Calculations on a shorted metal-ferroelectric-metal structure of Pca2_1 ZrO2(001) with Ti-terminated TiN(111) as top and bottom electrodes (8 cation planes thick, rock-salt TiN strained to fit the film, abrupt single-domain model, polarization counted from cubic fluorite, with 1/2 N added for each outermost cation at its top interface, polarized toward the top interface) with RPBE on r2SCAN+rVV10 geometries (remark: not checked against measurements; includes any change in the interface's reconstruction) yield a nitrogen addition energy measured from the stoichiometric interface, with an uncorrected N2 reference at 0 K of -3.24 eV per N added.